First-principles data

Crystal & Space group & System & Functional & Remark & Result \\
\hline
(10-10) BaHfS3 surface & R-3c & 6.1 Å film & HSE06 & - & calculated min. direct gap 2.780 eV \\
monoclinic LiBaBO$_{3}$ & P2$_{1}$/c & Zn on the B site, 1 in 8 & optB86b-vdW & - & net spin magnetisation per cell 1 μB; highest spin magnetic moment among all atomic sites 0.275 μB \\
Pt5S2Se3Te5 & P3m1 & Bi substituting for Te (site 4 of 5), 1 in 15 & optB88-vdW & doubtful: it includes the strain energy of another functional's geometry & ΔE_sub 0.01 eV \\
HfNi3Ge2 & P63/mmc & (10-10) surface, 7.0 Å film & GGA-PBEsol & - & E_surf 1.88 J m-2 \\